Simulation summary

| compound | space group | theory | remark | ΔHf [eV per atom] |
|---|---|---|---|---|
| InVO₃ | No. 194 | r2SCAN+rVV10 | doubtful: it includes the strain energy of another functional's geometry | -2.0 |
| cubic perovskite NiAgF₃ | No. 221 | HSE06 | - | -1.9 |
| TaBiPb₂O₆ | No. 25 | r²SCAN | - | -1.9 |
| CuKCs₄O₂S | No. 123 | SevenNet-l3i5 (machine-learned potential) | - | -1.0 |
| Ga₄Au₃ZnMg₂Sr₂ | No. 8 | LDA | doubtful: it includes the strain energy of another functional's geometry | -0.6 |
| B2 ZrCu | - | PET-MAD-S 1.6 (machine-learned potential) | - | -0.1 |
| BiZnPd₅ | No. 123 | MS0 | doubtful: it includes the strain energy of another functional's geometry | -0.3 |
| Sn₂Ge₃C | No. 8 | SevenNet-0 (machine-learned potential) | doubtful: it relaxed to a cell whose proportions differ from the given one's by over 8% | 0.4 |
| LiYBaSe₃ | No. 63 | r²SCAN | - | -2.1 |
| ReGe | P213 | r²SCAN | - | 0.1 |
| RuCo8 | I4/mmm | PBEsol | - | 0.1 |
| Ag₃Pt₄W | No. 139 | r2SCAN+rVV10 | - | 0.0 |